First-principles data

monoclinic CoV2O3F6 (C2) by PBE+U -> average volume per atom 14 Å³ per atom